Hg2Zn3S5, (11-20)-oriented film, roughly 8 angstroms thick, using the ordered phase's crystallographic axes | LDA | ionization energy: 5.95 eV
Sb3GaSe2Te4 (Cm, No. 8), free-standing 2D crystal, 2-layer-thick film | PBEsol (remark: doubtful) | ionization energy: 4.63 eV
Ge3N4, (0001)-oriented film, ~8 Å thick, outermost N replaced by As | PBE+D3 | ionization energy: 5.32 eV
AlGaTe2, free-standing 2D crystal | PBEsol+D3(BJ) | ionization energy: 4.86 eV
α-CdSO4(100) slab, d_slab = 13.2 Å | HSE06 | ionization energy: 8.91 eV
MoS2, neutral S vacancy in a sheet, under +1.5% of biaxial strain in its plane, 36-atom cell | LDA | ionization energy: 6.03 eV
2H-SiC(10-10) slab, 10.7-Å-thick slab passivated with hydrogen | PBEsol | ionization energy: 4.93 eV
Cs2PtC2(11-20) slab (P-3m1, No. 164), d_slab = 5.8 Å | r2SCAN | ionization energy: 1.03 eV
Ga2SeS (P3m1), sheet, 3 layers | HSE06@PBE (remark: doubtful) | ionization energy: 6.10 eV
CsHClF(010) slab (Ima2, No. 46), d_slab = 6.9 Å | HSE06 | ionization energy: 7.77 eV
GeSb2Se2Te2 (R3m, No. 160), free-standing 2D crystal, 2-layer-thick film | HSEsol (remark: doubtful) | ionization energy: 6.06 eV
α-Sn (Fd-3m), (111) surface, 3.8 Å film, hydrogen-capped | PBEsol | ionization energy: 4.92 eV
wolframite-type ScTaO4(001) slab (P2/c, No. 13), d_slab = 7.7 Å | PBE | ionization energy: 6.47 eV
KLiAu2S2 (Amm2), (010) surface, 11.7 Å film | PBEsol (remark: doubtful: the cells may differ in a second way, such as a distortion that only some of them made, so their differences needn't come from the stated change) | ionization energy: 4.51 eV
HfSSe (P3m1, No. 156), free-standing 2D crystal, 5-layer-thick film | LDA (remark: doubtful) | ionization energy: 5.67 eV
YAl4N5(100) slab (C2/m, No. 12), d_slab = 17.4 Å | LDA | ionization energy: 5.35 eV
zinc-blende CdSe(110) slab (F-43m, No. 216), d_slab = 11.0 Å | LDA | ionization energy: 5.85 eV; vs experimental value: CdSe (wurtzite, P63mc): ionisation energy 6.62 eV ((110) face, photothreshold)
Cd5SeTe4(010) slab (R3m, No. 160), d_slab = 4.5 Å | PBEsol | ionization energy: 5.43 eV
Ti2CO2(100) slab (I-4m2, No. 119), d_slab = 8.2 Å | PBEsol | ionization energy: 4.07 eV
GaAlN2(11-20) slab (P3m1, No. 156), d_slab = 4.7 Å | HSE06@PBE | ionization energy: 6.32 eV
Hf3SSe5 (R3, No. 146), free-standing 2D crystal, 2-layer-thick film | rSCAN | ionization energy: 6.04 eV
LiSbO2 (P4mm), sheet, 2 layers | rev-vdW-DF2 | ionization energy: 4.87 eV
PbZnSe2 (R3m, No. 160), free-standing 2D crystal, 1-layer | HSE03 (remark: doubtful) | ionization energy: 6.40 eV
In2PSb (R3m), (11-20) surface, 8.8 Å film | PBEsol | ionization energy: 4.86 eV